DFT results

According to rev-vdW-DF2, Co(CO)₂(NO)(a) → Co(CO)(NO)(a) + CO(a), CoSi(100), Co/Si termination (remark: this method puts whole depositions too far uphill) has a reaction energy (each species adsorbed separately) of -0.51 eV. At the r2SCAN+rVV10//rev-vdW-DF2 level, the reaction RhI2* → RhI* + I* on Rh(111) (remark: this method puts whole depositions too far uphill; the slab's lower magnetic state isn't used) shows a reaction energy (each species adsorbed separately) of 0.29 eV. At the optB88-vdW//rev-vdW-DF2 level, the dissociation of adsorbed TaBr into adsorbed Ta and Br on Si-terminated TaSi₂(10-12) (remark: this method puts whole depositions too far uphill) shows a reaction energy (each species adsorbed separately) of 1.23 eV. At the rev-vdW-DF2 level, the loss of one Cl atom from adsorbed RuCl₄ to the Ru(0001) surface, leaving RuCl₃* and Cl* (remark: this method puts whole depositions too far uphill) shows a reaction energy (each species adsorbed separately) of -0.07 eV. At the ωB97M-V//r2SCAN+rVV10 level, the etch step *Ga + *OH + HF(g) + HF(g) → *Ga-F + HF(g) + H2O(g) (HF turning OH into H2O, with a second HF as the proton's relay, with its F going to Ga) on amorphous InGaZnO₄ with an OH coverage of 6.9 nm⁻² (lateral cell area of 1.16 nm²) (remark: not checked against measurements; one patch of a glass that a learned potential made; the surface is metastable, as it has a lower form) shows a reaction energy (from the separated reactants to the separated products) of -0.34 eV and a reaction energy (from the separated reactants to the separated products, at the best site found) of -0.38 eV. At the r2SCAN+rVV10//rev-vdW-DF2 level, the loss of one I atom from adsorbed CH₃I to the Mo(321) surface, leaving CH₃* and I* (remark: not checked against measurements) shows a reaction energy (each species adsorbed separately) of -2.67 eV. At the rev-vdW-DF2//r2SCAN+rVV10 level, the reaction N-H* + HfCpCl3 → N-Hf(C5H5)Cl2* + HCl (HfCpCl3 = trichloro(cyclopentadienyl)hafnium) at a full inhibitor layer of acetylacetone (enol) (bound by Hacac + NH2* → C5H7O2* + NH3; 3.4 per nm²), less one molecule per cell, on non-crystalline Si₃N₄ with 4.3 surface NH₂ and 4.3 surface NH per square nanometer (lateral cell area: 1.16 nm²) (remark: not checked against measurements; its edge-sharing tetrahedra may be unusually reactive; one patch of a glass that a learned potential made; the separated products may be too high; the slab has a lower form) shows a reaction energy (from the separated reactants to the separated products) of 1.46 eV. At the r2SCAN+rVV10 level, the reaction O-H* + HfCl4 → O-HfCl3* + HCl at a full inhibitor layer of 3-hexyne (bound by hexyne + H* → C6H11*; 2.7 per nm²), less one molecule per cell, on amorphous TiO₂ with 4.1 OH/nm² (lateral cell area: 1.46 nm²) (remark: not checked against measurements; one patch of a glass that a learned potential made; the separated products may be too high) shows a reaction energy (from the separated reactants to the separated products) of -0.68 eV.